{"formula": "Ag2CdGeTe4", "sg": "I-4, no. 82", "xc": "a fit to the RPA's screening (on r²SCAN's bands)", "screening wave vector [Å⁻¹]": 1.13}